When a Cr_Nb center in ZrNbV2Ge2 (P4mm) (1-in-4 replacement) is calculated with PET-OMat-S (machine-learned potential), the substitution energy E_sub is 1.62 eV.

We ran MACE-MPA-0 (machine-learned potential) on Cd substituting for Si (site 2 of 2) in 4H-SiC (P63mc) (1 in 16) and found that its substitution energy E_sub is 4.34 eV.

We ran HSE06 on a Ru_Ir center in Ba3Ir4Ge4 (I-42m) (1-in-12 replacement) and found that its substitution energy E_sub is 0.61 eV.

When a Zn_Ge center in Co6BGe2 (P-62m) (1-in-6 replacement) is calculated with PBEsol, the substitution energy E_sub is 0.70 eV.

We ran HSE06 on an As_Sn center (site 2 of 3) in Pd5Sn7 (I4mm) (1-in-21 replacement) and found that its substitution energy E_sub is 0.50 eV.

We ran PET-MAD-S 1.6 (machine-learned potential) on an As_Sb center in skutterudite SrRu4Sb12 (1-in-24 replacement) and found that its substitution energy E_sub is -0.03 eV.

When an Al_Zn center (site 3 of 5) in Ba2AgZn7 (P-4m2) (1-in-28 replacement) is calculated with vdW-DF2 (remark: doubtful: it includes the strain energy of another functional's geometry), the substitution energy E_sub is -0.03 eV.

We ran r2SCAN on a Se_Nb center in orthorhombic perovskite potassium metaniobate (1-in-6 replacement) and found that its substitution energy E_sub is 9.56 eV.

We ran r2SCAN+rVV10 on an As_P center in tantalum monophosphide (I41md) (1-in-18 replacement) (remark: doubtful: it includes the strain energy of another functional's geometry) and found that its substitution energy E_sub is 0.86 eV.

When vanadium at the Ge position in AgTlGeF6 (F-43m) (1-in-4 replacement) is calculated with PBEsol, the substitution energy E_sub is -1.68 eV.

When an Au_Cu center in Cu2SnTe3 (Cm) (1-in-10 replacement) is calculated with PET-OMAD-S (machine-learned potential), the substitution energy E_sub is 0.24 eV.

When a Nb_In center (site 2 of 2) in monoclinic indium orthovanadate (C2/m) (1-in-4 replacement) is calculated with vdW-DF2 (remark: doubtful: it includes the strain energy of another functional's geometry), the substitution energy E_sub is -2.85 eV.

When a Na_Zr center in Zr2InN (P63/mmc) (1-in-16 replacement) is calculated with PBEsol, the substitution energy E_sub is 2.36 eV.

When a Nb_Ti center (site 1 of 2) in Ti2VMoC4 (R3m) (1-in-8 replacement) is calculated with r2SCAN (remark: doubtful: the cells may differ in a second way, such as a distortion that only some of them made, so their differences needn't come from the stated change), the substitution energy E_sub is 0.45 eV.

When a Ru_Nb center in D022 niobium trialuminide (1-in-9 replacement) is calculated with r2SCAN, the substitution energy E_sub is 0.79 eV.

We ran r2SCAN on Sb substituting for P (next to 1 B) in Al2BP2As (P3m1) (1 in 18) and found that its substitution energy E_sub is 2.24 eV.

When a Ti_Ta center (site 1 of 2) in Ta2MoAlN2 (P21/m) (1-in-8 replacement) is calculated with HSE06, the substitution energy E_sub is -1.45 eV.

We ran r2SCAN on a Ni_Ir center in ZrIrP (P31m) (1-in-9 replacement) and found that its substitution energy E_sub is 0.08 eV.

When Bi substituting for Te in K2HgTe2 (Ibam) (1 in 12) is calculated with PBEsol, the substitution energy E_sub is 1.73 eV.

We ran MACE-MPA-0 (machine-learned potential) on Pb substituting for Cu in Cu2In2S3Te (C2) (1 in 8) and found that its substitution energy E_sub is 0.60 eV.

When a Sn_Ga center in YPt6Ga (P4/mmm) (1-in-4 replacement) is calculated with r2SCAN, the substitution energy E_sub is 0.27 eV.

We ran r2SCAN on a Te_Ni center in dinickel orthosilicate (Fd-3m) (1-in-8 replacement) and found that its substitution energy E_sub is 5.05 eV.

When Bi substituting for Pb in Rb2CdPb (Cmcm) (1 in 8) is calculated with PET-OMat-S (machine-learned potential), the substitution energy E_sub is -0.43 eV.

When a Br_Se center (site 2 of 4) in ordered In0.5Ga0.5Se (P-6m2) (1-in-24 replacement) is calculated with vdW-DF2 (remark: doubtful), the substitution energy E_sub is 0.23 eV.